With optB86b-vdW on r2SCAN geometries, we obtain for vacancy-mediated Ru diffusion in Ti2CN [No. 141] (ordered compound, not a random alloy, X_Ti–V_Ti pair (X = migrating atom)) (remark: the same calculation in r2SCAN missed its lab check; diffusion in real samples may be far faster) a diffusion activation energy at the equilibrium vacancy concentration, bulk Ti reference of 9.66 eV.
Calculations on vacancy-mediated Cu diffusion in V2AlC [No. 194] (replacing aluminum, with an aluminum-site vacancy as its partner) with RPBE on r2SCAN geometries (remark: the same calculation in r2SCAN missed its lab check; diffusion in real samples may be far faster) yield a diffusion activation energy at the equilibrium vacancy concentration, bulk Al reference of 3.54 eV.